Simulation summary

compound  space group  case  method  remark  result
monoclinic Na₂TlFeO₄  P2/m, no. 10  -  DFT (PBEsol)  doubtful: the gap is so narrow that the bands may be crossed or inverted  theoretical energy band gap 0.1 eV
monoclinic La₄PTe₂Se  P2/m, no. 10  -  DFT (r2SCAN)  -  Debye temperature from elastic wave velocities 251.2 K
TiZn2Al5  C2/m  -1% biaxial strain in the (010) plane  hybrid DFT (HSE06)  -  DOS near E_F (about ±0.2 eV) 0.242 states/eV per atom; elastic strain energy 1.786 meV atom⁻¹; average in-plane stress (tensile positive) -1.824 GPa
monoclinic C₂H₁₀N₂OS₃W  P2₁/c, no. 14  -  r²SCAN+D3(BJ)  -  electron effective mass m* 3.02 mₑ
TaV2Ni6Mg3  Cmmm  -  DFT (PBEsol)  -  DOS near E_F (about ±0.4 eV) 0.776 states/eV per atom; VRH shear modulus G 59.59 GPa; Young's modulus (Voigt–Reuss–Hill average) 156.0 GPa; Poisson's ratio ν_H in the Hill approximation 0.309; longitudinal sound speed in the polycrystalline material 5.333 km/s; transverse acoustic velocity v_T in polycrystalline form 2.802 km/s
trigonal GaSnO₃  P3̄1m, no. 162  -  DFT (PBEsol)  -  Debye temperature from elastic wave velocities 360.7 K
cubic bismuth tetroxide  Fm3̄m, no. 225  -  DFT (PBEsol)  -  DOS near E_F (about ±0.4 eV) 0.564 states/eV per atom; energy relative to the rutile phase 55.42 meV atom⁻¹
monoclinic SrGaP₂O₈  C2/m, no. 12  -  DFT (r2SCAN)  -  average nearest-neighbor distance at the 10-coordinate Sr site 2.791 Å
rhombohedral ZnRhF₆  R3̄, no. 148  -  DFT (r2SCAN)  -  maximum site-projected spin moment 0.735 Bohr magnetons
orthorhombic Ba₂Mg₆Si₂Ge  Ima2, no. 46  -  PET-OMat-S (machine-learned potential)  -  transverse acoustic velocity v_T in polycrystalline form 3.069 km/s; Debye temperature from elastic wave velocities 339.5 K
CdHg3S4  P-43m  -  MACE-MPA-0 (machine-learned potential)  -  formation energy -0.3 eV atom⁻¹
monoclinic Ca₂GeF₈  C2/m, no. 12  -  PET-MAD-S 1.6 (machine-learned potential)  -  VRH shear modulus G 33.05 GPa; Young's modulus (Voigt–Reuss–Hill average) 86.42 GPa; Poisson's ratio ν_H in the Hill approximation 0.307; longitudinal sound speed in the polycrystalline material 5.763 km/s; transverse acoustic velocity v_T in polycrystalline form 3.039 km/s; Debye temperature from elastic wave velocities 431.8 K
YCr2AlO6  R3  R3 order with 62% unlike pairs  hybrid DFT (HSE06)  not the ground state  theoretical energy band gap 4.3 eV
Ag2HgPbS2Te2  Aem2  -  mBJ  doubtful  real refractive index (589 nm) 2.536
rhombohedral BaGa₂GeO₆  R3̄, no. 148  -  DFT (PBEsol)  -  formation energy -2.2 eV atom⁻¹
tetragonal TiNb₂Al  P4₂/mmc, no. 131  in the TiNb₂Sn lattice  AM05  -  DOS near E_F (about ±0.2 eV) 1.535 states/eV per atom
tetragonal YSbO₄  I4₁/amd, no. 141  -  DFT (r2SCAN)  -  m_h* (harmonic average over directions) 1.800 mₑ; VRH shear modulus G 49.11 GPa; Young's modulus (Voigt–Reuss–Hill average) 131.3 GPa; elastic stiffness coefficient c11 226.2 GPa; elastic stiffness coefficient c12 57.82 GPa
tetragonal RbCl₂  I4/mmm, no. 139  -  BEEF-vdW  -  m_h* (harmonic average over directions) 2.216 mₑ
Au2CuSn4  C2/m  +1.5% biaxial strain in the (010) plane  DFT (PBEsol)  -  atomic volume 22 Å³/atom
AgCuAl2S4  I-42m  -  MS1  -  m_h* (harmonic average over directions) 0.798 mₑ
rhombohedral CsDyO₂  R3̄m, no. 166  in the RbDyO₂ lattice  PBEsol+SOC  -  net magnetic moment μ 1.2 μ_B/atom
cubic Bi₁₂ZrO₂₀  I23, no. 197  -  DFT (r2SCAN)  -  m_h* (harmonic average over directions) 0.942 mₑ
orthorhombic Pd₂Au₂In₃Sn  Pmm2, no. 25  -  AM05  doubtful: it includes the strain energy of another functional's geometry  formation energy -0.3 eV atom⁻¹
Y2S2Se  Immm  -  DFT (PBEsol)  -  Debye temperature from elastic wave velocities 284.9 K